Computed values

crystal, symmetry, system, functional, remark, result
Mn₃HgTe₄, Pm, -, HSE06, not the ground state, calculated electronic band gap 1.08 eV
CuScS₂, I4̄2d, +3.38% shear strain between [001] and [110], PBEsol, -, elastic strain energy 1.111 meV atom⁻¹; σ_shear 0.523 GPa